Computed values

| Compound | System | Theory | Remark | Indium-115 quadrupole coupling constant eQV_zz/h [MHz] | Site spin magnetisation (Voronoi-cell integration) [electrons] |
|---|---|---|---|---|---|
| bixbyite indium oxide | complex formed by a tin-for-indium substitution and an oxygen self-interstitial (Sn_In–O_i), charge 0, spin 1/2, on the In site with 6 O at a mean 2.19 Å, about C1 symmetry, nucleus: In with 6 O at 2.11 to 2.22 Å, 2.11 Å from the atom with the most spin | PBEsol on HSE06 geometries | this charge is never the stable one | 188 | -0.004 |